Calculated properties

crystal, symmetry, theory, result
NbO(AsO4), P4/nmm, r²SCAN, mass per unit volume 4.51 g/cm3; energy relative to the most stable decomposition products 6 meV atom⁻¹; cohesive energy per atom 5.46 eV/atom
Ca7Sn3N2, Cmmm, r²SCAN, mass per unit volume 3.83 g/cm3; energy relative to the most stable decomposition products -39 meV atom⁻¹; cohesive energy per atom 3.78 eV/atom; DOS(EF) 0.08 per eV per atom
PrZnGa, P63/mmc, r²SCAN, mass per unit volume 6.81 g/cm3; energy relative to the most stable decomposition products 18 meV atom⁻¹; DOS(EF) 0.38 per eV per atom
Y2GeP, C2/m, HSE06, mass per unit volume 4.77 g/cm3; energy relative to the most stable decomposition products 128 meV atom⁻¹
AgHg2GaS4, I-42m, vdW-DF-cx, mass per unit volume 6.27 g/cm3; energy relative to the most stable decomposition products 22 meV atom⁻¹
LiSrCu, Pnma, r²SCAN, mass per unit volume 3.50 g/cm3; energy relative to the most stable decomposition products 78 meV atom⁻¹; cohesive energy per atom 2.39 eV/atom; DOS(EF) 0.40 per eV per atom
Sr2GeTe2S2, P21/m, r2SCAN+rVV10, mass per unit volume 4.69 g/cm3; energy relative to the most stable decomposition products 17 meV atom⁻¹; cohesive energy per atom 4.16 eV/atom
ordered ZnTe0.5S0.5, Cm, r²SCAN, mass per unit volume 5.08 g/cm3; energy relative to the most stable decomposition products 50 meV atom⁻¹; cohesive energy per atom 2.76 eV/atom
HgZnSeS, R3m, r²SCAN, mass per unit volume 6.44 g/cm3; energy relative to the most stable decomposition products 77 meV atom⁻¹; cohesive energy per atom 2.40 eV/atom
Sr2Ca(BO3)2, C2/c, r²SCAN, mass per unit volume 3.88 g/cm3; energy relative to the most stable decomposition products 2 meV atom⁻¹; cohesive energy per atom 6.30 eV/atom
NaAgCd2F6, Pmc21, r2SCAN+rVV10, mass per unit volume 5.56 g/cm3; energy relative to the most stable decomposition products 45 meV atom⁻¹; cohesive energy per atom 3.53 eV/atom
Zr6CuO, P-1, r²SCAN, mass per unit volume 6.77 g/cm3; energy relative to the most stable decomposition products 90 meV atom⁻¹; DOS(EF) 0.77 per eV per atom
CaMg3O4, Pm-3m, r²SCAN, mass per unit volume 3.45 g/cm3; energy relative to the most stable decomposition products 154 meV atom⁻¹; cohesive energy per atom 5.20 eV/atom
cubic double perovskite Ba2LuOsO6, -, r²SCAN, mass per unit volume 8.55 g/cm3; energy relative to the most stable decomposition products -89 meV atom⁻¹; cohesive energy per atom 6.14 eV/atom
Li2BiCo3O8, R-3m, r2SCAN+U, mass per unit volume 6.17 g/cm3; energy relative to the most stable decomposition products 22 meV atom⁻¹
ScPt7Ge2, I4/mmm, r²SCAN, mass per unit volume 15.89 g/cm3; energy relative to the most stable decomposition products 14 meV atom⁻¹; cohesive energy per atom 5.88 eV/atom; DOS(EF) 0.27 per eV per atom